DFT results

[DFT-HSE06] ZnIr2Zr (110) surface in #225, film 6.6 angstroms in thickness: computed bandgap energy = 0.00 eV